Simulation summary

Compound  Symmetry  Case  Method  Remark  Result
H interstitial in low-density amorphous InGaZnO4 (5.24 g/cm³)  -  H bound to a pair of Zn atoms at distances of 1.71 and 1.75 Å, q = -1, no O closer to H than the one at 2.88 Å  r²SCAN  a learned potential made the glass; this method's wavenumbers just missed their lab check  highest harmonic wavenumber of H 1396 cm-1; Bader charge of H -0.44 e
CH3C(C)CCCH3 adsorbate on Ru(10-11)  -  -  optB88-vdW//rev-vdW-DF2  the same calculation in rev-vdW-DF2 missed its lab check  formation energy (against CH4(g) and H2(g)) 4.18 eV
H2S adsorbed on Si(100)-(2×1), with one F on each dimer atom  -  coverage 0.85 per nm², intact  HSE06-D3//r2SCAN+rVV10  not checked against measurements  adsorption energy (negative if bound) -0.31 eV
a bilayer of α-In2Se3 (fourfold side up) on α-In2Se3 (fourfold side down) midway between AbBcA BaCcB and AbBcA CbAaC stacking  -  at -4% biaxial strain, sites lettered from the bottom, anions in capitals  LDA  not checked against measurements; a layer's own planes slip at some shifts, so it may keep its form only by symmetry  energy relative to AbBcA BaCcB stacking 18.63 meV per unit cell; interlayer spacing between the facing atomic planes 3.017 Å
gaseous SbO2⁺  -  triplet, cation of: antimony dioxide  ωB97X-D3(BJ)  a ground state's spin is unsure  harmonic wavenumber (mode 1 of 3 in ascending order) 212 cm-1; harmonic wavenumber (mode 2 of 3 in ascending order) 644 cm-1; harmonic wavenumber (mode 3 of 3 in ascending order) 702 cm-1
corundum-type Ga2O3  -  iron at an interstitial site  DD-RSH-CAM  a lower state may be missing; less sure for a partly filled d or f shell; the host's gap may be too wide; this method missed its lab check  transition level above valence band (+3/+2) 3.36 eV; transition level below conduction band (+3/+2) 2.55 eV
Rh thermal ALD process RhH(CO)4/O2/CH3OH on Rh(111)  -  doses: 10 Pa for 2 s then 100 Pa for 10 s then 100 Pa for 10 s, with 5 s purges  a mean-field microkinetic model on r2SCAN+rVV10//rev-vdW-DF2 (worse than guessing on published processes)  this model missed its lab check; the model has no sink for the precursor's carbon, so any that stays limits growth; the slab's lower magnetic state isn't used; self-limited growth  net Rh growth per cycle (100 °C) 3.1 atoms/nm²
amorphous In-Ga-Zn-O (In:Ga:Zn = 5:1:6)  -  Zn atom (bonded to 4 O; to 5 O without the defect; 2.12 Å from the defect) at interstitial H (charge -1; as a hydroxyl; nearest metals Zn at 2.1 Å, In at 2.4 Å, Zn at 2.5 Å, Zn at 2.6 Å and Zn at 2.9 Å)  HSE06 on r2SCAN geometries  such values missed their lab check; a learned potential made the glass; the structure isn't a minimum in HSE06; it may ionize in a larger cell; metals trap two of the electrons, and in HSE06 such forms are almost never as stable as charge +1; includes a lasting rearrangement of the glass  quadrupole coupling C_Q of ⁶⁷Zn -28.0 MHz
AlHF* dissociation to AlH* + F* on the NiAl(110) surface exposing both Al and Ni  -  -  r2SCAN+rVV10//rev-vdW-DF2  the same calculation in rev-vdW-DF2 missed its lab check  activation barrier from the adsorbed reactant 0.99 eV
Br-covered Au(100) at a coverage of 0.7 Br atoms/nm², starting from the clean surface  -  1.34 nm² slab cell  r2SCAN+rVV10  this method missed its lab check on level shifts  work function 5.29 eV; change in work function from the unmodified surface 0.17 eV
gas-phase reaction SiMe2(OMe)2 + HF → SiMe2F(OMe) + MeOH  -  -  transition-state theory on CCSD(T)//PBE0-D3(BJ)  not checked against measurements; the barrier from the reactants' complex may be much higher  log10 of the rate per molecule in s⁻¹ under 100 Pa of the co-reactant (200 °C) -4.9; log10 of the rate per molecule in s⁻¹ under 100 Pa of the co-reactant (300 °C) -3.6; log10 of the rate per molecule in s⁻¹ under 100 Pa of the co-reactant (400 °C) -2.7
Si–I bond cleavage in SiI* to form Si* and I* on Si-terminated PtSi(011) (axis convention b < a < c)  -  -  optB88-vdW//rev-vdW-DF2  the same calculation in rev-vdW-DF2 missed its lab check  activation barrier from the adsorbed reactant 0.07 eV
NH2* adlayer on C49-TiSi2(021) (Si termination, a < c < b)  -  slab cell with a surface area of 1.36 nm²  optB88-vdW//rev-vdW-DF2  not checked against measurements; the surface itself rearranges  mean formation energy per adsorbate (11.1 per nm², against NH3(g) and H2(g)) -0.70 eV; mean formation energy per adsorbate (11.8 per nm², against NH3(g) and H2(g)) -0.63 eV; mean formation energy per adsorbate (12.5 per nm², against NH3(g) and H2(g)) -0.56 eV; mean formation energy per adsorbate (14.7 per nm², against NH3(g) and H2(g)) -0.38 eV
organosilicate glass (SiCOH) with 25% of its bridges as Si-CH2-Si (Si32C16O48H32 model)  -  reaction Si-C + NH3 → Si-NH2 + H-C of one molecule with one Si-C bond, at one 1.88 Å bond picked for a low transition state, with the attacked Si bonded to 1 O and 3 C, and the leaving C to 2 H and 2 Si at angles of 103°, 112° and 120° to the bond, before the molecule comes  r2SCAN+rVV10  the glass is a bond-switching model  Bader charge of the attacked Si 2.91 e; Bader charge of the leaving C -1.43 e
the reaction Mo(CO)5* → Mo(CO)4* + CO* on Si-terminated hexagonal MoSi2(10-11)  -  -  harmonic transition-state theory on rev-vdW-DF2  this method missed its lab check on barriers; the surface itself rearranges  log10 of the forward rate constant in s⁻¹ (200 °C) 9.6; log10 of the forward rate constant in s⁻¹ (300 °C) 10.3; log10 of the forward rate constant in s⁻¹ (400 °C) 10.7
the reaction CH3N* → CH3* + N* on Si-terminated MnP-type RhSi(011) (axes b < a < c)  -  -  r2SCAN+rVV10//rev-vdW-DF2  the same calculation in rev-vdW-DF2 missed its lab check  activation barrier from the adsorbed reactant 2.21 eV
binding of the C2H4NO2⁻ anion to [Pd(H2O)4]²⁺ yielding [Pd(C2H4NO2)(H2O)2]⁺ + 2 H2O in water  -  ligand, in any protonation state: glycinate  r2SCAN-D4/SMD//B3LYP-D4 with 12 explicit outer waters  the same calculation in ωB97M-V/SMD missed its lab check; the method's mean absolute error on like measurements is 1.9 log units; a structure keeps a stray imaginary mode  log10 of the binding constant at 25 °C 15.0
GeAsSe  Pnna  Sb on Se's site  DD-RSH-CAM  this method missed its lab check on levels  emission width at 300 K (hole capture at charge -1) 0.21 eV
rutile TiO2 supercell (8 formula units) with 1 Sc and 1 V substituting for Ti atoms  -  configuration: lowest energy found, geometry: stress-free, space group: P1, axes: ideal rutile with a ≤ b, single domain, 0 K, fixed strain  PBEsol  the same calculation in r2SCAN+rVV10 missed its lab check; the cell is polar, so this may be a frozen ferroelectric's response; undoped rutile TiO2 comes out much too soft  lowest principal static permittivity 52.2; middle principal static permittivity 65.7; highest principal static permittivity 81.2
GaN  -  phosphorus on the nitrogen site paired with phosphorus on the nitrogen site, charge +2, atom: N with 4 Ga at 1.91 to 1.99 Å, 3.6 Å from the defect  r2SCAN ΔSCF  such values missed their lab check  core-level N 1s binding-energy shift (relative to the perfect crystal) 0.82 eV; initial-state part of the N 1s shift (relative to the perfect crystal) 0.96 eV; final-state (screening) part of the N 1s shift (relative to the perfect crystal) -0.14 eV
gas-phase reaction Si(OCH3)3(CH2CH2CH3) + SiF(OSiH3)3 → SiF(OCH3)2(CH2CH2CH3) + Si(OCH3)(OSiH3)3  -  second reactant: a molecular model of a fluoride; surface modeled: silica  r2SCAN-D4//ωB97X-D3(BJ)  not checked against measurements; part of the path wasn't followed, so the barrier may be higher  activation enthalpy at 298 K (from separated reactants, singlet path) 55.6 kJ/mol
orthorhombic BaCu2P4  Fddd  r²SCAN geometry, a < b < c setting  r2SCAN + Boltzmann transport with a constant mean free path  this method missed its lab check; the bands' parts of the mean Hall coefficient nearly cancel, so unequal scattering could change even its sign  apparent carrier density from the size of the mean Hall coefficient at 295 K 4.12 ×10²² cm⁻³; Hall mobility at 295 K per nm of mean free path 0.155 cm²/(V s)
single Bi atom on unsupported 1H-phase WSe2 monolayer with a W vacancy and three of the Se atoms bonded to it also missing, cut from the upper face  -  -  RPBE on r2SCAN+rVV10 geometries  the same calculation in r2SCAN+rVV10 missed its lab check  binding energy (at its deepest site, against the free atom, positive if bound) 1.60 eV; energy relative to the free atom (at the transition state for passing through) -0.36 eV; energy relative to an adatom on the pristine sheet (at its deepest site) -1.66 eV; energy relative to an adatom on the pristine sheet (at the transition state for passing through) -0.42 eV
decomposition of adsorbed Mo(acac)2 to adsorbed Mo(CH3C(O)CC(CH3)O)(acac) and adsorbed atomic hydrogen on Mo(110)  -  acac: acetylacetonate  rev-vdW-DF2  this method puts whole depositions too far uphill  reaction energy (each species adsorbed separately) -0.60 eV